Compound & Theory & d$_{TS}$(C–C) of the breaking bond [Å] & Rigid-slab imaginary frequency at the first-order saddle point, given as a positive number [1/cm] & net Bader charge on the adsorbate in the activated complex [e] & ZPE correction to the forward barrier [eV] \\
\hline
CHC* → CH* + C* on the Si/Ti-terminated C54-TiSi$_2$(131) surface (a < b < c) & rev-vdW-DF2 & 2.24 & 299 & -3.07 & -0.05 \\